Calculated properties

crystal	symmetry	case	functional	remark	energy of substitution [eV]
D03 Fe₃Ga	Fm3̄m	Pd at the Fe position (next to 8 Fe), 1 in 24	PBEsol	-	0.6
BaSr₂Sc₂O₆	I4/mmm	Mg at the Sr position, 1 in 6	PBEsol	doubtful: the cell's symmetry or starting geometry may have kept it from a lower structure	1.9
Ti2Nb5Mo	I4/mmm	W substituting for Nb (14-fold site), 1 in 20	r2SCAN+SOC	doubtful: it includes the strain energy of another functional's geometry	0.0
Zn₂SiO₅	Imm2	B at the Si position, 1 in 4	MACE-MPA-0+D3(BJ) (machine-learned potential)	-	2.5